Simulation summary

| Compound | Space group | Case | Functional | Remark | Result |
|---|---|---|---|---|---|
| trigonal HgPb5Se5Te | P3m1 | - | LDA | - | volume 33.2 Å³/atom |
| VWC | Pmn21 | -1.6% uniaxial strain along [100] | r2SCAN | - | density of states within about 0.2 eV of the Fermi level 0.511 states/eV per atom |
| Au2BiSbS4 | Cc | - | PBEsol+D3 | doubtful: it includes the strain energy of another functional's geometry | energy of formation -0.01 eV/atom |
| In2AlGaSSe3 | P3m1 | - | PBE+D3(BJ) | - | lattice constant a 3.834 Å; lattice constant c 16.36 Å; density 4.748 g/cm³; mean distance to the nearest neighbour 2.535 Å; shortest distance from Se to its first shell of neighbours 2.479 Å; longest distance from Se to its first shell of neighbours 2.622 Å |